r²SCAN gives tetragonal Zn2NiNb [P4/mmm, No. 123] an on-site magnetic moment m_Ni of 0.15 Bohr magnetons. r2SCAN+U predicts that CoFe3Cr2(PO4)6 [R3] has an on-site magnetic moment m_Co of -3.02 Bohr magnetons. r²SCAN predicts that tetragonal Pt6Pd2Fe [P42/mnm, No. 136] has an on-site magnetic moment m_Fe of 3.59 Bohr magnetons and an on-site magnetic moment m_Pd of 0.31 Bohr magnetons. r²SCAN predicts that monoclinic PtCd2Li3O6 [C2/m, No. 12] has an on-site magnetic moment m_Pt of 0.31 Bohr magnetons. r²SCAN predicts that trigonal ZnSrNaF6 [P312, No. 149] has an on-site magnetic moment m_Zn of 0.28 Bohr magnetons and an on-site magnetic moment m_F of 0.12 Bohr magnetons. r2SCAN+rVV10 predicts that triclinic NpBrCl4 [P-1, No. 2] has an on-site magnetic moment m_Np of 2.17 Bohr magnetons and an on-site magnetic moment m_Br of -0.08 Bohr magnetons. r2SCAN+U+rVV10 predicts that trigonal CrMnKCl6 [P-31c, No. 163] has an on-site magnetic moment m_Mn of 4.49 Bohr magnetons and an on-site magnetic moment m_Cr of 2.75 Bohr magnetons. r²SCAN gives YbNb2O6 [C2/m] an on-site magnetic moment m_Yb of 0.23 Bohr magnetons and an on-site magnetic moment m_Nb of -0.05 Bohr magnetons. r2SCAN+rVV10 predicts that orthorhombic Pa2K2Se5 [Cmce, No. 64] has an on-site magnetic moment m_Pa of 0.87 Bohr magnetons. r2SCAN+U gives monoclinic CeRbSi2O6 [C2/c, No. 15] an on-site magnetic moment m_Ce of 0.94 Bohr magnetons. r²SCAN gives orthorhombic VCuBaS3 [Cmcm, No. 63] an on-site magnetic moment m_Cu of -0.06 Bohr magnetons and an on-site magnetic moment m_V of 1.89 Bohr magnetons. r²SCAN gives orthorhombic ZnMgCsF6 [Imma, No. 74] an on-site magnetic moment m_Zn of 0.29 Bohr magnetons.